Calculated properties

O vacancy next to 2 substitutional N on 2 neighboring O sites, near the interface of amorphous HfO2 on amorphous In2O3, a-HfO2 side of interface 1, d = 2.0 Å by HISS (remark: one site in one model; the defect moves or rebonds away from this site; a nearby site is lower; a lower state of another sort isn't counted; an unsure charge correction; the same calculation in HSE06 missed its lab check) -> ε(+6/+2) − E_VBM, a-In2O3 2.45 eV